Calculated properties

crystal	system	functional	remark	²H C_Q [MHz]	electric field gradient asymmetry parameter
amorphous oxide with a metal composition of In:Ga:Zn = 4:2:3	H atom (neighbours Zn at 1.76 Å (which has 4 O), In at 1.87 Å (5 O); nearest O at 2.61 and 2.64 Å) at interstitial H (charge -1; as H on metal; nearest metals Zn at 1.8 Å, In at 1.9 Å, Zn at 3.0 Å, Zn at 3.1 Å and In at 3.2 Å)	HSE06 on r2SCAN geometries	such values missed their lab check, which had only other elements; a learned potential made the glass; usually not the lowest form at this charge	0.067	0.09